Compound, Symmetry, Case, Theory, Remark, Result
cubic SnRh₇, Fm-3m, -, r2SCAN, -, mean atomic volume 14.4 Å3/atom
cubic ordered Mg₀.₂₅Cd₀.₇₅S, P-43m, -, r²SCAN+rVV10, -, wavenumber of the lowest optical phonon at the Γ point 52 cm^-1; ω_max(Γ) with LO–TO splitting 371 cm^-1; average polar-mode frequency ⟨ω⟩ 204 cm^-1
Ce3Ta2N6, I4/mmm, (001) surface, r2SCAN, -, surface energy γ 1.40 J/m2
TaGa3, I4/mmm, -, r2SCAN, -, r2SCAN resistivity of a square wire of width 8 nm at room temperature 67.9 micro-ohm cm
(0001) trigonal ordered Ge₀.₁₂₅Si₀.₈₇₅O₂ surface, P3₁21, -, r2SCAN, perhaps lowered by a distortion, surface energy γ 2.40 J/m2
(103) tetragonal Ni₂ErSi₂ surface, I4/mmm, no spin, r2SCAN, -, surface energy γ 1.63 J/m2
monoclinic CaTe₃O₈, C2/c, -, r2SCAN, -, formation energy per atom -1.54 eV per atom
ThAsSe, P4/nmm, -, r2SCAN, -, "ωp,mid/ωp,max (principal values) 1; planar-surface αs 53 %; T_vis (daylight, 200 nm thick film) 2 %; plasmonic quality factor −ε1/ε2 at 555 nm 0.00; reflectance R at λ = 555 nm 25 %; difference in reflectivity between polarization directions at a wavelength of 555 nm 15 points"
Y6CoBi2, P-62m, -, r2SCAN, -, shear elastic modulus 26 GPa; Young's modulus 69 GPa
Fe3GaGe2, P6/mmm, "j: 0.97, double counting: fixed, bands: r2scan, kelvin: 600", "r²SCAN+DMFT at 600 K with J = 0.97 eV and a fixed double counting, paramagnetic, with an assumed rate for phonons", -, paramagnetic ρ_DMFT(600 K) 135 micro-ohm cm
tetragonal ordered Cd₀.₅Zn₀.₅GeAs₂, I-4, -, vdW-DF-cx, -, formation energy per atom -0.08 eV per atom
orthorhombic Pd₂Dy₃Ge₃, Cmcm, -, r2SCAN, -, mean atomic volume 20.2 Å3/atom